DFT results

With scalar-relativistic ωB97M-V, we obtain for a free pair of neutral copper and technetium atoms (pair energy minus the sum of the isolated-atom energies, lowest state found) (remark: not checked against measurements) an interatomic potential at 1.3 Å of 29.31 eV, an interatomic potential at 1.4 Å of 18.72 eV, an interatomic potential at 1.5 Å of 11.83 eV, an interatomic potential at 1.6 Å of 7.126 eV, an interatomic potential at 1.8 Å of 1.898 eV and an interatomic potential at 2 Å of -0.320 eV.
With scalar-relativistic r2SCAN, we obtain for a free pair of neutral copper and cadmium atoms (pair energy minus the sum of the isolated-atom energies, lowest state found) (remark: not checked against measurements) an interatomic potential at 0.7 Å of 631.1 eV, an interatomic potential at 0.8 Å of 383.7 eV, an interatomic potential at 0.9 Å of 241.4 eV, an interatomic potential at 1 Å of 154.2 eV, an interatomic potential at 1.1 Å of 98.97 eV and an interatomic potential at 1.2 Å of 63.03 eV.
Calculations on a free pair of neutral xenon and thallium atoms (pair energy minus the sum of the isolated-atom energies, lowest state found) with scalar-relativistic r2SCAN (remark: not checked against measurements) yield an interatomic potential at 0.9 Å of 599.7 eV, an interatomic potential at 1 Å of 382.6 eV and an interatomic potential at 1.1 Å of 247.5 eV.
Calculations on an isolated pair of neutral Nb and Tc atoms (lowest electronic state found, relative to the separate atoms) with scalar-relativistic MP2 (remark: not checked against measurements; less sure, as one determinant describes the pair poorly) yield an interatomic potential at 1.1 Å of 101.2 eV, an interatomic potential at 1.2 Å of 56.66 eV, an interatomic potential at 1.3 Å of 29.28 eV and an interatomic potential at 2 Å of -3.798 eV.
Calculations on an isolated pair of neutral Tc and Tl atoms (lowest electronic state found, relative to the separate atoms) with scalar-relativistic PBE0 (remark: not checked against measurements; lacks spin-orbit coupling, which matters here) yield an interatomic potential at 1.8 Å of 9.613 eV, an interatomic potential at 2 Å of 2.851 eV, an interatomic potential at 2.2 Å of 0.006 eV and an interatomic potential at 2.4 Å of -1.015 eV.
With scalar-relativistic ωB97M-V, we obtain for a free pair of neutral oxygen and barium atoms (pair energy minus the sum of the isolated-atom energies, lowest state found) (remark: not checked against measurements) an interatomic potential at 0.2 Å of 8064.3 eV, an interatomic potential at 0.25 Å of 4962.6 eV, an interatomic potential at 0.3 Å of 3279.2 eV, an interatomic potential at 0.35 Å of 2285.7 eV, an interatomic potential at 0.4 Å of 1634.8 eV and an interatomic potential at 0.45 Å of 1183.2 eV.
Calculations on an isolated pair of neutral Mn and Ta atoms (lowest electronic state found, relative to the separate atoms) with scalar-relativistic r2SCAN (remark: not checked against measurements; lacks spin-orbit coupling, which matters here) yield an interatomic potential at 1 Å of 118.3 eV, an interatomic potential at 1.1 Å of 67.64 eV, an interatomic potential at 1.2 Å of 37.58 eV, an interatomic potential at 1.3 Å of 19.69 eV, an interatomic potential at 1.4 Å of 9.269 eV and an interatomic potential at 1.5 Å of 3.453 eV.
Calculations on a free pair of neutral lithium and technetium atoms (pair energy minus the sum of the isolated-atom energies, lowest state found) with scalar-relativistic LDA (remark: not checked against measurements) yield an interatomic potential at 0.35 Å of 794.5 eV, an interatomic potential at 0.4 Å of 562.2 eV, an interatomic potential at 0.45 Å of 404.4 eV, an interatomic potential at 0.5 Å of 296.3 eV, an interatomic potential at 0.6 Å of 167.7 eV and an interatomic potential at 0.7 Å of 100.0 eV.
With scalar-relativistic PBE0, we obtain for an isolated pair of neutral Li and Ti atoms (lowest electronic state found, relative to the separate atoms) (remark: not checked against measurements) an interatomic potential at 1.3 Å of 5.478 eV, an interatomic potential at 1.4 Å of 3.848 eV, an interatomic potential at 1.5 Å of 2.772 eV, an interatomic potential at 1.6 Å of 1.996 eV, an interatomic potential at 1.8 Å of 0.875 eV and an interatomic potential at 2 Å of 0.122 eV.
Calculations on a free pair of neutral lithium and zinc atoms (pair energy minus the sum of the isolated-atom energies, lowest state found) with scalar-relativistic MP2 (remark: not checked against measurements) yield an interatomic potential at 0.07 Å of 10996.8 eV, an interatomic potential at 0.1 Å of 6443.7 eV, an interatomic potential at 0.125 Å of 4500.2 eV, an interatomic potential at 0.15 Å of 3284.9 eV, an interatomic potential at 0.2 Å of 1884.3 eV and an interatomic potential at 0.25 Å of 1155.7 eV.
With scalar-relativistic LDA, we obtain for an isolated pair of neutral F and Cs atoms (lowest electronic state found, relative to the separate atoms) (remark: not checked against measurements) an interatomic potential at 0.5 Å of 950.8 eV, an interatomic potential at 0.6 Å of 546.3 eV, an interatomic potential at 0.7 Å of 335.7 eV, an interatomic potential at 0.8 Å of 207.9 eV, an interatomic potential at 0.9 Å of 125.4 eV and an interatomic potential at 1 Å of 74.39 eV.
Calculations on a free pair of neutral yttrium and niobium atoms (pair energy minus the sum of the isolated-atom energies, lowest state found) with scalar-relativistic r2SCAN (remark: not checked against measurements) yield an interatomic potential at 0.8 Å of 492.3 eV, an interatomic potential at 0.9 Å of 310.6 eV, an interatomic potential at 1 Å of 197.0 eV, an interatomic potential at 1.1 Å of 124.7 eV, an interatomic potential at 1.2 Å of 79.45 eV and an interatomic potential at 1.3 Å of 50.32 eV.
Calculations on an isolated pair of neutral Cr and Pb atoms (lowest electronic state found, relative to the separate atoms) with scalar-relativistic LDA (remark: not checked against measurements) yield an interatomic potential at 0.3 Å of 10839.4 eV, an interatomic potential at 0.35 Å of 7192.0 eV, an interatomic potential at 0.4 Å of 4905.6 eV, an interatomic potential at 0.45 Å of 3467.0 eV, an interatomic potential at 0.5 Å of 2519.7 eV and an interatomic potential at 0.6 Å of 1378.7 eV.
With scalar-relativistic ωB97M-V, we obtain for a free pair of neutral lithium and indium atoms (pair energy minus the sum of the isolated-atom energies, lowest state found) (remark: not checked against measurements) an interatomic potential at 0.1 Å of 9841.4 eV, an interatomic potential at 0.125 Å of 6783.6 eV, an interatomic potential at 0.15 Å of 4934.9 eV, an interatomic potential at 0.2 Å of 2931.4 eV, an interatomic potential at 0.25 Å of 1890.9 eV and an interatomic potential at 0.3 Å of 1259.8 eV.
With scalar-relativistic LDA, we obtain for an isolated pair of neutral Na and Sr atoms (lowest electronic state found, relative to the separate atoms) (remark: not checked against measurements) an interatomic potential at 1.1 Å of 57.24 eV, an interatomic potential at 1.2 Å of 40.52 eV, an interatomic potential at 1.3 Å of 28.75 eV, an interatomic potential at 1.4 Å of 20.43 eV, an interatomic potential at 1.5 Å of 14.54 eV and an interatomic potential at 1.6 Å of 10.48 eV.
Calculations on an isolated pair of neutral Co and Zn atoms (lowest electronic state found, relative to the separate atoms) with scalar-relativistic ωB97M-V (remark: not checked against measurements) yield an interatomic potential at 0.25 Å of 8538.8 eV, an interatomic potential at 0.3 Å of 5534.3 eV, an interatomic potential at 0.35 Å of 3796.4 eV, an interatomic potential at 0.4 Å of 2583.6 eV, an interatomic potential at 0.45 Å of 1769.7 eV and an interatomic potential at 0.5 Å of 1244.2 eV.
Calculations on an isolated pair of neutral Ar and Ca atoms (lowest electronic state found, relative to the separate atoms) with scalar-relativistic Hartree-Fock (remark: not checked against measurements) yield an interatomic potential at 1.1 Å of 71.46 eV, an interatomic potential at 1.2 Å of 52.51 eV, an interatomic potential at 1.3 Å of 38.34 eV, an interatomic potential at 1.4 Å of 28.10 eV, an interatomic potential at 1.5 Å of 20.51 eV and an interatomic potential at 1.6 Å of 14.86 eV.
With scalar-relativistic PBE0, we obtain for a free pair of neutral helium and scandium atoms (pair energy minus the sum of the isolated-atom energies, lowest state found) (remark: not checked against measurements) an interatomic potential at 0.6 Å of 78.79 eV, an interatomic potential at 0.7 Å of 50.88 eV, an interatomic potential at 0.8 Å of 34.16 eV, an interatomic potential at 0.9 Å of 23.21 eV, an interatomic potential at 1 Å of 15.68 eV and an interatomic potential at 1.1 Å of 10.47 eV.
Calculations on a free pair of neutral lithium and sodium atoms (pair energy minus the sum of the isolated-atom energies, lowest state found) with scalar-relativistic r2SCAN (remark: not checked against measurements) yield an interatomic potential at 0.05 Å of 6909.6 eV, an interatomic potential at 0.07 Å of 4444.6 eV, an interatomic potential at 0.1 Å of 2684.4 eV, an interatomic potential at 0.125 Å of 1902.0 eV, an interatomic potential at 0.15 Å of 1403.6 eV and an interatomic potential at 0.2 Å of 829.9 eV.
With scalar-relativistic LDA, we obtain for a free pair of neutral vanadium and thallium atoms (pair energy minus the sum of the isolated-atom energies, lowest state found) (remark: not checked against measurements; lacks spin-orbit coupling, which matters here) an interatomic potential at 1 Å of 177.0 eV, an interatomic potential at 1.1 Å of 116.0 eV, an interatomic potential at 1.2 Å of 77.11 eV, an interatomic potential at 1.3 Å of 51.31 eV, an interatomic potential at 1.4 Å of 33.74 eV and an interatomic potential at 1.5 Å of 22.03 eV.
With scalar-relativistic LDA, we obtain for a free pair of neutral krypton and osmium atoms (pair energy minus the sum of the isolated-atom energies, lowest state found) (remark: not checked against measurements) an interatomic potential at 0.8 Å of 571.1 eV, an interatomic potential at 0.9 Å of 353.2 eV and an interatomic potential at 1 Å of 221.5 eV.
Calculations on a free pair of neutral oxygen and copper atoms (pair energy minus the sum of the isolated-atom energies, lowest state found) with scalar-relativistic LDA (remark: not checked against measurements) yield an interatomic potential at 1.5 Å of -3.886 eV.
Calculations on a free pair of neutral rhodium and indium atoms (pair energy minus the sum of the isolated-atom energies, lowest state found) with scalar-relativistic ωB97M-V (remark: not checked against measurements) yield an interatomic potential at 0.8 Å of 603.3 eV, an interatomic potential at 0.9 Å of 374.3 eV, an interatomic potential at 1 Å of 241.3 eV, an interatomic potential at 1.1 Å of 157.2 eV, an interatomic potential at 1.2 Å of 102.7 eV and an interatomic potential at 1.3 Å of 66.74 eV.
Calculations on a free pair of neutral helium and oxygen atoms (pair energy minus the sum of the isolated-atom energies, lowest state found) with scalar-relativistic MP2 (remark: not checked against measurements) yield an interatomic potential at 2 Å of 0.137 eV, an interatomic potential at 2.2 Å of 0.053 eV and an interatomic potential at 2.4 Å of 0.019 eV.
Calculations on a free pair of neutral potassium and rhodium atoms (pair energy minus the sum of the isolated-atom energies, lowest state found) with scalar-relativistic PBE0 (remark: not checked against measurements) yield an interatomic potential at 0.6 Å of 873.5 eV, an interatomic potential at 0.7 Å of 521.1 eV, an interatomic potential at 0.8 Å of 304.6 eV, an interatomic potential at 0.9 Å of 181.2 eV, an interatomic potential at 1 Å of 111.0 eV and an interatomic potential at 1.1 Å of 69.54 eV.
Calculations on a free pair of neutral argon and lead atoms (pair energy minus the sum of the isolated-atom energies, lowest state found) with scalar-relativistic r2SCAN (remark: not checked against measurements) yield an interatomic potential at 0.3 Å of 8550.8 eV, an interatomic potential at 0.35 Å of 5775.1 eV, an interatomic potential at 0.4 Å of 4012.0 eV, an interatomic potential at 0.45 Å of 2857.0 eV, an interatomic potential at 0.5 Å of 2089.3 eV and an interatomic potential at 0.6 Å of 1197.3 eV.
Calculations on a free pair of neutral platinum and gold atoms (pair energy minus the sum of the isolated-atom energies, lowest state found) with scalar-relativistic r2SCAN (remark: not checked against measurements) yield an interatomic potential at 0.45 Å of 8063.2 eV, an interatomic potential at 0.5 Å of 5590.0 eV, an interatomic potential at 0.6 Å of 2888.9 eV, an interatomic potential at 0.7 Å of 1609.6 eV, an interatomic potential at 0.8 Å of 934.7 eV and an interatomic potential at 0.9 Å of 559.8 eV.
Calculations on a free pair of neutral lithium and tantalum atoms (pair energy minus the sum of the isolated-atom energies, lowest state found) with scalar-relativistic Hartree-Fock (remark: not checked against measurements; lacks spin-orbit coupling, which matters here) yield an interatomic potential at 2.2 Å of 0.219 eV.
With scalar-relativistic ωB97M-V, we obtain for a free pair of neutral zinc and germanium atoms (pair energy minus the sum of the isolated-atom energies, lowest state found) (remark: not checked against measurements) an interatomic potential at 1.2 Å of 39.84 eV, an interatomic potential at 1.3 Å of 25.46 eV, an interatomic potential at 1.4 Å of 16.33 eV, an interatomic potential at 1.5 Å of 10.40 eV, an interatomic potential at 1.6 Å of 6.492 eV and an interatomic potential at 1.8 Å of 2.180 eV.
Calculations on a free pair of neutral hydrogen and sulfur atoms (pair energy minus the sum of the isolated-atom energies, lowest state found) with scalar-relativistic Hartree-Fock (remark: not checked against measurements) yield an interatomic potential at 0.05 Å of 3333.0 eV, an interatomic potential at 0.07 Å of 2142.7 eV, an interatomic potential at 0.1 Å of 1288.1 eV, an interatomic potential at 0.125 Å of 910.3 eV, an interatomic potential at 0.15 Å of 673.2 eV and an interatomic potential at 0.2 Å of 406.7 eV.
With scalar-relativistic PBE0, we obtain for an isolated pair of neutral Pd and Pt atoms (lowest electronic state found, relative to the separate atoms) (remark: not checked against measurements; lacks spin-orbit coupling, which matters here) an interatomic potential at 1.1 Å of 165.2 eV, an interatomic potential at 1.2 Å of 105.0 eV, an interatomic potential at 1.3 Å of 66.54 eV, an interatomic potential at 1.4 Å of 41.84 eV, an interatomic potential at 1.5 Å of 25.73 eV and an interatomic potential at 1.6 Å of 15.36 eV.
Calculations on an isolated pair of neutral N and Ru atoms (lowest electronic state found, relative to the separate atoms) with scalar-relativistic CCSD(T) (remark: not checked against measurements) yield an interatomic potential at 0.15 Å of 10109.5 eV, an interatomic potential at 0.2 Å of 5953.9 eV, an interatomic potential at 0.25 Å of 3746.0 eV, an interatomic potential at 0.3 Å of 2447.3 eV, an interatomic potential at 0.35 Å of 1660.0 eV and an interatomic potential at 0.4 Å of 1167.9 eV.